Compound & Space group & Functional & Remark & Formation energy [eV/atom] \\
\hline
YAl3N4 & I-42m & optB88-vdW & - & -1.69 \\
PtCdAg2 & P4mm & HSE06 & doubtful: it includes the strain energy of another functional's geometry & -0.15 \\